Computed values

Formula  Space group  Functional  Computed band gap [eV]
As4S3  R3m  an optimally tuned hybrid with spin-orbit coupling  3.10